{"compound": "interstitial O in a stack of amorphous HfO2 between TiN(001) electrodes", "system": "1.7 Å from the electrode's outer plane at interface 1, 8.6×10¹³ per cm²", "method": "DFT (PBEsol)", "remark": "one site in one model; the defect moves or rebonds away from this site; includes a wider rearrangement of the stack; only its sign was checked against measurements", "ΔΦB,n (> 0 when the effective work function increases) [eV]": 0.23}
{"compound": "Cl-covered Si(001)-2×1", "system": "reaction SiH4(g) + Cl* → H* + SiH3Cl(g) (exchange with a surface group; the two bonds swap partners) at a surface Si atom, 2.36 nm² cell", "method": "transition-state theory on RPBE//r2SCAN+rVV10", "remark": "not checked against measurements", "log10 of the number of barrier crossings per second per free site from the gas at 1 Torr, 400 °C": -13.5, "log10 of the number of barrier crossings per second per free site from the gas at 1 Torr, 600 °C": -9.7, "log10 of the number of barrier crossings per second per free site from the gas at 1 Torr, 800 °C": -7.2, "log10 of the number of barrier crossings per second per free site from the gas at 1 Torr, 1000 °C": -5.5}
{"compound": "interstitial H in amorphous In-Zn-O with an In/Zn atomic ratio of 1/1", "method": "HSE06 (relaxed in HSE06)", "remark": "a learned potential made the glass; not checked against measurements", "standard deviation over sites of the lowest single-hop barrier for proton transfer to another O, charge +1 [eV]": 0.29}
{"compound": "reaction Co(acac)* → Co* + acac* on Co(0001)", "system": "acac: acetylacetonate", "method": "optB88-vdW//rev-vdW-DF2", "remark": "the same calculation in rev-vdW-DF2 missed its lab check; the saddle has no imaginary mode on a rigid slab", "energy barrier for the surface reaction from the adsorbed initial state [eV]": 0.52}
{"compound": "the aqueous cleavage of the Si-O bond of Si(OH)2F-OSiH3 (a cluster model of SiO2) by water", "system": "3 further explicit waters, in pure water, associative path", "method": "ωB97M-V/C-PCM//B3LYP-D4", "remark": "this method missed its lab check", "Gibbs free energy of the reactant complex relative to the separated reactants at 25 °C [kJ/mol]": 11.3, "relative Gibbs energy of TS1 (Si-O formation, 25 °C, separated reactants taken as zero) [kJ/mol]": 38.6, "Gibbs free energy at 25 °C of adduct intermediate Int1 referenced to the infinitely separated reactants [kJ/mol]": 30.1, "Gibbs free energy of the second intermediate (adduct) relative to the separated reactants at 25 °C [kJ/mol]": 52.3, "ΔG(separated reactants → H-transfer TS3) at 25 °C [kJ/mol]": 54.0, "relative Gibbs energy of intermediate 3 (adduct, 25 °C, separated reactants = 0) [kJ/mol]": 50.6}
{"compound": "θ-Al2O3", "space_group": "C2/m", "system": "Mg–H complex (Mg(Al)–H(i)), ground-state structure at each charge state q", "method": "DD-r2SCAN", "remark": "the supercell may bias an open shell's anisotropy; not checked against measurements", "sensitivity of the defect formation energy to biaxial tensile strain in the (001) plane, charge state +1, electron chemical potential at the VBM [meV/%]": -199, "dE^f/dε under [100] uniaxial tension, charge state +1, EF = EV [meV/%]": -74}
{"compound": "hydroxylated m-ZrO2(-111) at a bridging OH coverage of 4.5 nm⁻²", "system": "N atom (in C4H13N2OZr; bonded to 2 C and Zr, and to Zr of the surface) of the adsorbed product of the step O-Zr(NMe2)3* + H2O → O-Zr(NMe2)2(OH)* + HNMe2 (earlier: Zr(NMe2)4 binds at O-H and loses NMe2 as HNMe2), surface coverage 0.75 nm⁻²", "method": "r2SCAN ΔSCF on r2SCAN+rVV10 geometries", "remark": "not checked against measurements; the product may have lower forms", "N 1s binding energy shift with respect to N bound to 2 C and one Zr in gas-phase TDMAZr [eV]": -0.25, "N 1s core-level shift in the initial-state approximation, referenced to N with 2 C and one Zr as bonded neighbors in gaseous Zr[N(CH3)2]4 [eV]": 0.75, "final-state (screening) part of the N 1s shift (relative to N bonded to 2 C and Zr in gaseous Zr(NMe2)4) [eV]": -1.00}
{"compound": "amorphous gallium zinc oxide (2:1 Ga:Zn) with one O replaced by N", "system": "on a threefold-coordinated O site with Ga neighbors at 1.84, 1.86 and 1.87 Å in the pristine host", "method": "HSE06 hybrid DFT", "remark": "a learned potential made the glass; not checked against measurements, and a related check on crystals missed; one site in one model", "trap level Et − Ev (1−/1+) [eV]": 1.71}
{"compound": "[Ni(C5H7NO4)(H2O)3] in aqueous solution", "system": "octahedral, triplet, ligand bound by 1 amine N and 2 carboxyl O; ligand, in any protonation state: L-glutamate", "method": "B3LYP-D4/C-PCM with no outer waters", "harmonic wavenumber of the highest-frequency mode [cm-1]": 3827}
{"compound": "bare Ge(100) in the p(2×2) buckled-dimer reconstruction", "system": "Cl atom (in Cl3Hf; bonded to Hf; Cl-Hf 2.29 Å) of the adsorbed product of the step HfCl4 → HfCl3* + Cl*, surface coverage 0.78 nm⁻²", "method": "r2SCAN ΔSCF on r2SCAN+rVV10 geometries", "remark": "its lab check passed, but had no case like this; the product may have lower forms; less sure, as electrons probably drifted into a level that the hole pulls down", "BE(Cl 2p3/2) relative to E_vac of the surface prior to adsorption (single-line experimental calibration) [eV]": 203.98}
{"compound": "amorphous Si3N4 with 4.3×10¹⁴ cm⁻² NH2 and 4.3×10¹⁴ cm⁻² NH", "system": "full inhibitor layer of benzoic acid (bound by PhCOOH + NH2* → C7H5O2* + NH3), 1.16 nm² surface unit cell, packing density 4.3 molecules/nm²", "method": "ωB97M-V//r2SCAN+rVV10", "remark": "r2SCAN+rVV10 missed its lab check on layers' densities and losses; one patch of a glass that a learned potential made; the slab has a lower form", "total reaction energy of the layer divided by its number of molecules [eV]": -0.89, "reaction energy for returning the most weakly bound molecule to the layer [eV]": -0.78}
{"compound": "CuAu-I ordered InGaAs2", "space_group": "P-4m2", "system": "Si on In's site next to interstitial H, an ordered alloy, in its lowest form at each charge", "method": "HSE06 hybrid DFT", "remark": "not checked against measurements", "lowest principal value of the force dipole tensor at defect charge q = 0 (positive when it dilates the crystal) [eV]": -5.2, "second-largest principal component of the elastic dipole tensor for charge state 0 (positive if the defect expands the lattice) [eV]": -5.2, "largest principal value of the elastic dipole tensor in charge state 0 (positive for lattice expansion) [eV]": -4.2}
{"compound": "C", "space_group": "Fd-3m", "system": "Ge–O complex (Ge(C)–O(C)), charge 0, atom: Ge with 1 O at 1.76 Å and 4 C at 1.78 to 2.27 Å, part of the defect", "method": "PBEsol ΔSCF on r2SCAN geometries", "remark": "such values missed their lab check", "Ge 2p core-level shift with respect to Ge_C in the 0 charge state [eV]": 0.30}
{"compound": "AlN", "space_group": "P63mc", "system": "ordered alloy with Mg substituting for 1 of 8 Al atoms, hexagonal wurtzite, P3m1-symmetric Al7MgN8 cell with no net charge, stretched along [0001], free of lateral and shear stress", "method": "r2SCAN meta-GGA", "dilatation at 1% applied strain in tension [%]": 0.5, "dilatation at 2.5% applied strain in tension [%]": 1.4, "dilatation at 5% applied strain in tension [%]": 3.0, "dilatation at 7.5% applied strain in tension [%]": 4.7, "dilatation at 10% applied strain in tension [%]": 6.7, "dilatation at 12.5% applied strain in tension [%]": 8.8}
{"compound": "selenium-doped GaAs (F-43m) with a dopant concentration of 3.4×10²⁰ atoms/cm³ (1.56% of the arsenic replaced)", "system": "periodic charge-neutral doping, pristine r2SCAN lattice constants, SOC not included", "method": "TASK on r2SCAN geometries", "remark": "the same calculation in HSE06 missed its lab check; the sampled k-points may miss some valleys", "blue shift of the absorption edge of the undoped host at the same electron concentration in jellium [eV]": 0.584, "electron optical mass in the jellium-doped pure host at equal carrier density [m_e]": 0.188, "intraband plasma frequency of the pure host at equal electron doping with a homogeneous neutralizing background [eV]": 1.59}
{"compound": "NH2* on NH-precovered Rh(111), 7.9 NH nm⁻²", "system": "surface cell area 1.01 nm²", "method": "rev-vdW-DF2", "remark": "the layer rearranges into a higher form than its reference, and a lower one may exist", "shortest adsorbate-to-substrate N–Rh bond distance [Å]": 2.07, "d_N–H of the adsorbed species [Å]": 1.02}
{"compound": "HfCl4 adsorbed on aminated monoclinic HfO2(001), with 3.8 bridging NH2 and 3.8 bridging OH per nm²", "system": "coverage 0.95 per nm², intact", "method": "r2SCAN+rVV10", "remark": "the surface is metastable, as it has a lower form", "energy cost of deforming the surface to its adsorbed geometry [eV]": 0.99, "adsorbate preparation energy [eV]": 1.51, "adsorbate-slab interaction energy, excluding deformation energies [eV]": -4.91, "nonlocal dispersion contribution to the adsorption energy [eV]": -0.62, "ΔZPE of adsorption [eV]": 0.03, "harmonic wavenumber of the highest-frequency adsorbate mode [cm-1]": 365}
{"compound": "amorphous InGaZnO4 of low density (5.53 g/cm³)", "system": "In atom (bonded to 6 O at 2.07 to 2.65 Å), defect-free, quenched sample 6", "method": "LAK on r2SCAN geometries", "remark": "such values missed their lab check, which had only other elements; a learned potential made the glass", "indium-115 quadrupolar coupling C_Q [MHz]": 327}
{"compound": "amorphous TiO2 with 4.1 OH/nm²", "system": "tetrakis(dimethylamido)hafnium adsorbed on a full inhibitor layer of (dimethylamino)trimethylsilane (bound by SiMe3(NMe2) + H* → SiC3H9* + C2H7N; 3.4 per nm²), less one molecule per cell,, 1.46 nm² supercell", "method": "optB88-vdW//r2SCAN+rVV10", "remark": "not checked against measurements; one patch of a glass that a learned potential made", "molecular adsorption energy (negative if bound) [eV]": -1.16}
{"compound": "gas-phase dissociative electron attachment e⁻ + Al(C5Me5)Me2 → AlMe2 + C5Me5⁻", "method": "PBE0-D3(BJ)//ωB97X-D3(BJ)", "remark": "not checked against measurements", "0 K thermochemical threshold energy [eV]": 1.94}
{"compound": "RhPb2", "space_group": "I4/mcm", "system": "r2SCAN-optimized geometry", "method": "r2SCAN + spin-orbit coupling", "resistivity–mean free path product for transport along a, constant-λ approximation [×10⁻¹⁶ Ω m²]": 18.2, "ρ₀λ product along c (constant mean free path approximation) [×10⁻¹⁶ Ω m²]": 21.8, "ρλ product (constant mean free path, from the direction-averaged conductivity) [×10⁻¹⁶ Ω m²]": 19.3}
{"compound": "Ni(H2O)6³⁺ (aq)", "system": "doublet state, octahedral geometry", "method": "ωB97M-V/SMD//B3LYP-D4 with no outer waters", "min. Ni–O(aqua) Wiberg bond order (WBO)": 0.21, "Ni–H₂O Wiberg bond order (highest value)": 0.37}
{"compound": "gas-phase ion-pair formation e⁻ + Sn(CH2SiMe3)Cl3 → Sn(CH2SiMe3)Cl2⁺ + Cl⁻ + e⁻", "method": "PBE0-D3(BJ)//ωB97X-D3(BJ)", "remark": "not checked against measurements", "0 K thermochemical threshold energy [eV]": 7.48}
{"compound": "one W atom on free-standing single-layer 1H-MoS2 with 2 S vacancies at nearest separation across the two faces, at +2% (tensile) biaxial strain", "method": "HSE06+rVV10 on r2SCAN+rVV10 geometries", "remark": "not checked against measurements", "Eb for penetration through the sheet, from the landing site [eV]": 2.03}
{"compound": "TiF3(AsH3)⁺ formation from gas-phase TiF4(AsH3) (e⁻ + TiF4(AsH3) → TiF3(AsH3)⁺ + F + 2e⁻)", "method": "B2GP-PLYP-D3(BJ)//ωB97X-D3(BJ)", "remark": "not checked against measurements", "0 K thermochemical threshold energy [eV]": 12.79}
{"compound": "unpassivated clean AlN(10-10) surface", "system": "reaction Ge (adatom) + Al (top layer) → Ge (top layer) + Al (adatom) (an adatom's exchange into the top layer), 1.23 nm² surface cell", "method": "ωB97M-V//r2SCAN+rVV10", "remark": "not checked against measurements", "activation barrier [eV]": 2.64, "activation energy of the reverse reaction [eV]": 1.57}
{"compound": "amorphous SiO2 of low density", "system": "reaction Si-O + HF → Si-F + H-O of one molecule with one Si-O bond, at one 1.62 Å bond picked as typical, with the attacked Si bonded to 4 O, and the leaving O to 2 Si at an angle of 125° to the bond, at the transition state", "method": "r2SCAN+rVV10", "remark": "the glass is a bond-switching model; the attacked bond doesn't fully break", "imaginary vibrational frequency with the remaining glass atoms frozen [cm-1]": 395, "interatomic distance from the attacked Si center to the leaving-group O [Å]": 1.76, "Si···F separation of the attacked centre and the guest molecule's F [Å]": 1.97, "distance between the F of the molecule and the transferred H [Å]": 1.31, "r(leaving O···transferred H) [Å]": 1.09}
{"compound": "bare Mo(110)", "system": "imidazole adsorbed, 1.12 nm² cell", "method": "RPBE//r2SCAN+rVV10", "remark": "not checked against measurements", "molecular adsorption energy (negative if bound) [eV]": -0.92}
{"compound": "CH2CH2OH(ads) → CH2CHOH(ads) + H(ads) on the Ir(111) surface", "method": "harmonic transition-state theory on optB88-vdW//rev-vdW-DF2", "remark": "the same calculation in rev-vdW-DF2 missed its lab check on barriers", "log10 k_fwd (s⁻¹) at 200 °C": 8.4, "log10 k_fwd (s⁻¹) at 300 °C": 9.4, "log10 k_fwd (s⁻¹) at 400 °C": 10.0, "log10 of the reverse rate constant in s⁻¹ at 300 °C, per site at unit coverages": 7.1}
{"compound": "hexagonal La2O3", "space_group": "P-3m1", "system": "Se on O's site, on the 1a site with 6 La + 6 O neighbours at a mean 2.94 Å", "method": "HSE06 hybrid DFT", "remark": "not converged with the cell's size", "0–0 transition energy for hole capture starting from charge state -1 [eV]": 4.93, "E_rel (h⁺ capture at q = -1) [eV]": 0.92, "avg. phonon energy (h⁺ capture at q = -1) [meV]": 52, "lower bound to the Huang-Rhys S factor for hole capture at a centre in charge state -1": 17.9, "classical barrier for nonradiative hole capture in charge state -1 [eV]": 4.34, "photoluminescence peak energy for radiative recombination of a valence-band hole with the defect in charge state -1 [eV]": 4.01}
{"compound": "gas-phase reaction Hf(CH2tBu)(NMe2)3 → Hf(NMe2)3 + CH2tBu", "method": "a collision-limit estimate on CCSD(T)//PBE0-D3(BJ)", "remark": "not checked against measurements", "log10 of an upper bound on the high-pressure rate constant in s⁻¹ at 200 °C": -14.9, "log10 of an upper bound on the high-pressure rate constant in s⁻¹ at 300 °C": -8.7, "log10 of an upper bound on the high-pressure rate constant in s⁻¹ at 400 °C": -4.3}
{"compound": "fluorinated β-Ga2O3 (010) surface with an F coverage of 11.6 nm⁻²", "system": "reaction GaBr2* + F* → Ga vacancy + GaFBr2(g) at a top Ga atom (originally bonded to 3 F and 2 O), 1.37 nm² surface cell", "method": "r2SCAN+rVV10", "remark": "not checked against measurements; a state may be metastable; the surface is metastable, as it has a lower form", "energy cost of releasing the etch product from the surface into the gas phase [eV]": 4.47}